(110) beta-lead dioxide surface, 10.6 Å thick by HSEsol -> theoretical bandgap 0.6 eV [experiment: bulk PbO2 (β, P42/mnm): optical gap = 1.7 eV]
BaIrGe [P4/nmm] by LDA -> theoretical bandgap 0.0 eV
Pt2Ag5, (100) film, about 9 Å thick ({310} on the underlying cubic axes), with Hg for the outermost Ag by LDA -> theoretical bandgap 0.0 eV
Au5Hf [#12] by HSE06 -> theoretical bandgap 0.0 eV
(100) Ni2La3N3P2 surface [#139], 3.8 Å thick by HSE06 -> theoretical bandgap 0.0 eV
W3Mo3Al2 [R32], (10-10) surface, 6.0 Å film by r2SCAN -> theoretical bandgap 0.0 eV
TaMoS3Se [Cm], sheet, 2 layers by HSE06+D3(BJ) -> theoretical bandgap 0.0 eV
Ag3Cd2Pd4 [#71] by MS-PBEl -> theoretical bandgap 0.0 eV
PtPdTe3Se [P3m1], sheet, 1 layer by HSE06+D3(BJ) -> theoretical bandgap 0.0 eV
MgMnAu2 [P4/mmm], (110) surface, 9.1 Å film by PBEsol -> theoretical bandgap 0.0 eV
CaPt3Si [I4mm] by HSE03 -> theoretical bandgap 0.0 eV
SnNb4Se8 [#216] by r2SCAN -> theoretical bandgap 0.0 eV
Fe2VSc [#123] by r2SCAN+rVV10 -> theoretical bandgap 0.0 eV
TiTa2Ge6 [C222], (001) surface, 13.5 Å film by HSE06 -> theoretical bandgap 0.0 eV
(010) Ag2SiSe3 surface [#14], 6.9 Å thick by r2SCAN+rVV10 -> theoretical bandgap 1.8 eV
Sr2SnSb2 [P4/mbm], (100) surface, 12.3 Å film by LDA -> theoretical bandgap 0.0 eV
(010) CaAs2 surface [#11], 7.5 Å thick by HSE06 -> theoretical bandgap 0.0 eV
ZnHg2MgTe4 [#115] by HSE06 -> theoretical bandgap 1.1 eV
TaTi2HfS2Te5Se [#6] by HSE06+D3(BJ) -> theoretical bandgap 0.0 eV
CrAl12 [Im-3], (001) surface, 3.7 Å film by HSE06 -> theoretical bandgap 0.0 eV
ordered MoS0.6Se1.4 [#8] by rVV10 -> theoretical bandgap 0.8 eV
BaPd2Ag4 [I4/mmm] by LDA -> theoretical bandgap 0.0 eV
ZrCd3 [Pm-3m] by HSE03 -> theoretical bandgap 0.0 eV
ScHfBi [P4/nmm] by PBEsol -> theoretical bandgap 0.0 eV
A15 molybdenum by MS0 -> theoretical bandgap 0.0 eV [experiment: Mo (Im-3m): band gap = 0 eV (a metal, no gap)]
(100) Sn4CdSe5 surface [#87], 9.3 Å thick by r2SCAN (remark: doubtful: the cells may differ in a second way, such as a distortion that only some of them made, so their differences needn't come from the stated change) -> theoretical bandgap 0.9 eV
BiIn3Ni2 [#42] by HSE06 -> theoretical bandgap 0.0 eV
(100) RhV7 surface [#139], 8.4 Å thick by HSE06 -> theoretical bandgap 0.0 eV
(10-10) Ga3FeMg2 surface [#194], 4.5 Å thick by HSE06 -> theoretical bandgap 0.0 eV
Ba2MgSO6 [Fm-3m] by HSE06@PBE -> theoretical bandgap 3.3 eV
Sn2MnO2Cl2 [#12], two-dimensional (2D) nanosheet, 1 monolayer by HSE06 (remark: not the ground state) -> theoretical bandgap 3.1 eV
Tl2LaAcSe4 [#10] by PBEsol -> theoretical bandgap 1.5 eV